First-principles data

KTaO₃(11-20) slab (R-3), thickness t = 10.9 Å; DFT-HSE06; IP: 7.42 eV